Computed values

Q: What does r²SCAN+rVV10 give for Bi5SnMn2La in P4/nmm?
A: The net spin moment is 0.00 Bohr magnetons per atom.

Task: estimate the r²SCAN+rVV10 result for TiAlSe3 in P2_1/m (remark: the magnetic order is undecided).
Answer: largest site-resolved magnetic moment 0.81 μB, spontaneous magnetization 0.10 T, absolute spin polarisation at the Fermi level 100 % and energetic preference for ferromagnetism over the lowest-lying alternative ordering 0.0 meV per magnetic atom

Q: What does r²SCAN+rVV10 give for CaBiAsO4Cl2 in P-1?
A: The modulus of rigidity is 18 GPa and the E-modulus is 45 GPa.

Q: What does r²SCAN give for the (100) face of ordered Sn0.125Ge0.875 in P-43m?
A: The surface energy is 0.99 J m⁻².

Q: What does r²SCAN give for Ga2Cr6GeCN2 in R-3m?
A: The bulk elastic modulus is 135 GPa.

Q: What does r²SCAN give for ZrLuO3F in P2_1?
A: The density is 7.66 g/cm3, the energy above the convex hull of competing phases is 42 meV per atom and the cohesive energy (E_coh) is 7.14 eV per atom.

Q: What does r²SCAN give for Li2Ag5F12 in P-1?
A: The largest site-resolved magnetic moment is 0.54 μB, the spontaneous magnetization is 0.00 T and the energetic preference for ferromagnetism over the lowest-lying alternative ordering is -20 meV per magnetic atom.

Task: estimate the r²SCAN+rVV10 result for ordered AlSb0.8P0.2 in Cmc2_1.
Answer: volume 27.1 A^3/atom

Task: estimate the r²SCAN result for La4CoC3 in Pm-3m.
Answer: density 6.55 g/cm3, energy above the convex hull of competing phases 536 meV per atom, cohesive energy (E_coh) 5.12 eV per atom and density of states at the Fermi level 0.57 per eV per atom

Task: estimate the r²SCAN+rVV10 result for PtZr2Sb4 in I4/mmm.
Answer: net spin moment 0.00 Bohr magnetons per atom

Task: estimate the r²SCAN+rVV10 result for Pt3TiSb5 in P1.
Answer: density 10.34 g/cm3, energy above the convex hull of competing phases 82 meV per atom, cohesive energy (E_coh) 4.70 eV per atom and density of states at the Fermi level 0.09 per eV per atom

Q: What does HSE06 give for B2N2Se in P1?
A: The theoretical Eg is 2.77 eV.